Computed values

With HSE, we obtain for tetragonal MgIr2CoC [P4/mmm, No. 123] (remark: doubtful) a magnetization M of 0.37 μ_B/atom.
With r²SCAN, we obtain for B2 NiMn a magnetization M of 2.39 μ_B/atom.
With TM, we obtain for rhombohedral MnAsTe2 [R-3m, No. 166] (superlattice with a 1 + 1 repeat) a magnetization M of 1.10 μ_B/atom.
Calculations on TaTiMn4B2 [C2/m] (2 + 2 superlattice) with r²SCAN yield a magnetization M of 0.49 μ_B/atom.
Calculations on rutile vanadium dioxide [P4_2/mnm, No. 136] with optB86b-vdW+SOC yield a magnetization M of 0.33 μ_B/atom.
Calculations on monoclinic Mg2RuIrZn2 [Cm, No. 8] (superlattice with a 2 + 2 repeat) with GGA-PBEsol yield a magnetization M of 0.08 μ_B/atom.
Calculations on orthorhombic Co2Pt [Pnma, No. 62] with GGA-PBEsol yield a magnetization M of 1.27 μ_B/atom.
Calculations on tetragonal Sc2Ti2GaGe [P4mm, No. 99] (superlattice with a 1 + 1 repeat) with r²SCAN yield a magnetization M of 0.26 μ_B/atom.
Calculations on PtPdNiGa [Pmmm] with r²SCAN yield a magnetization M of 0.21 μ_B/atom.
With r²SCAN, we obtain for monoclinic Cs2NiRhS4 [P2/m, No. 10] (superlattice with a 3 + 3 repeat) a magnetization M of 0.12 μ_B/atom.
With GGA-PBEsol, we obtain for tetragonal SmMnGa [P4/nmm, No. 129] a magnetization M of 2.93 μ_B/atom.
Calculations on CsNiS2 [R-3m] with r2SCAN+rVV10 yield a magnetization M of 0.25 μ_B/atom.
Calculations on a two-dimensional structure of Mn2Ga2Se5 (bilayer, parallel stacking, Se over Se) with r2SCAN+rVV10 yield a magnetization M of 1.11 μ_B/atom.
With HSE, we obtain for monoclinic Hf4V [C2/m, No. 12] a magnetization M of 0.47 μ_B/atom.
Calculations on monoclinic BaEuZn4Si3Ge [Cm, No. 8] (superlattice with a 2 + 2 repeat) with HSE yield a magnetization M of 0.70 μ_B/atom.
Calculations on GdErB3C2 [Pmmm] (2 + 2 superlattice) with r²SCAN yield a magnetization M of 1.45 μ_B/atom.